1. LaScGe (I4/mmm): r2SCAN+rVV10 density 5.51 g/cm³, energy above competing phases -37 meV/atom, cohesive energy 5.01 eV/atom, states at Fermi level 0.51 per eV per atom
2. SiC: 4H-SiC with 2 C and 1 O added, and 1 Si removed, in charge state −1, structure c3d0d8: r2SCAN meta-GGA energy from the start -0.46 eV
3. La2Co8B8H (P-1), no spin: r2SCAN meta-GGA density 7.25 g/cm³, cohesive energy 5.44 eV/atom, states at Fermi level 0.477 per eV per atom
4. ThRhGe3 (I4mm), (100) surface: r2SCAN+rVV10 work function 4.08 eV